{"formula": "Al3Na4Si3O12I", "sg": "P-43n", "xc": "r²SCAN", "electronic permittivity": 2.35, "lowest optical vibration at Γ [cm⁻¹]": 39, "highest vibration at Γ, with the longitudinal shift [cm⁻¹]": 1095, "mean frequency of the polar vibrations [cm⁻¹]": 116}
{"formula": "Pb3CaBr8", "sg": "R-3m", "xc": "r²SCAN", "electronic permittivity": 4.14}